crystal & case & functional & remark & log10 of the net rate per site in s⁻¹, ignoring competing reactions (150 °C) & log10 of the net rate per site in s⁻¹, ignoring competing reactions (250 °C) & log10 of the net rate per site in s⁻¹, ignoring competing reactions (350 °C) \\
\hline
amorphous SiO₂ with 4.1 OH per 100 Å² of surface & reaction O-H* + Hf(OtBu)4 → O-Hf(OtBu)3* + tBuOH (Hf(OtBu)4 = tetrakis(tert-butoxo)hafnium) at a full inhibitor layer of butylphosphonic acid (bound by BuPO3H2 + OH* → PC4H10O3* + H2O; 3.4 per nm²), in-plane cell area 1.45 nm², pressure of the gas 10 Pa & transition-state theory on HSE06-D3(BJ)//r²SCAN+rVV10 & not checked against measurements; crowded by its periodic images; from a constrained structure, not a true saddle; one patch of a glass that a learned potential made; other bonds change too; the final products' energy is unknown; the slab has a lower form; with estimated vibrations & -85.0 & -70.4 & -60.4 \\